Computed values

Q: What does rev-vdW-DF2 give for CCC* → C2* + C* on Ru/Si-terminated RuSi(110) (CsCl structure) (remark: the barrier may be too low, as DFT didn't follow the whole path)?
A: The C-C distance in the transition state (breaking bond) is 2.25 Å, the magnitude of the transition state's imaginary frequency (rigid slab) is 173 cm-1, the net Bader charge on the adsorbate in the transition state is -2.16 e and the zero-point correction to the forward barrier is -0.07 eV.

Task: estimate the BEEF-vdW on rev-vdW-DF2 geometries result for an ordered monolayer of the alkene C10H20 (Si-H* + R-CH=CH2 → Si-CH2CH2R*, R = octyl) on Si(111) surface whose outermost atoms are each bonded to one terminal H (3.13 molecules per nm², 2 per cell) (remark: this kind of calculation missed its lab check; such changes were mostly too negative).
Answer: change in work function on coating (the step in the vacuum level, with no band bending) -0.68 eV